Calculated properties

## AgC2SeSO6F6 [P1, #1]
r2SCAN+D3(BJ) results
avg. distance from Se to its 3 NNs: 1.636 Å

## LaPdAs [I41md]
r2SCAN results
ρ: 7.787 g/cm3
mean NN distance: 2.736 Å
unit-cell edge length a: 4.225 Å
lattice parameter c: 15.31 Å
average distance from the Pd site to its 3 nearest neighbors: 2.496 Å

## Hg3In3As2PSe3 [Cm, #8]
N12 results
maximum phonon frequency at Γ (simulation cell): 312.3 1/cm
E_mix (ref. HgInAsSe and HgInPSe, both R3m): 0.425 meV atom⁻¹

## Sc2Si [P-62m, #189]
TPSS results
density of states within about 0.2 eV of the Fermi energy: 1.268 states/eV per atom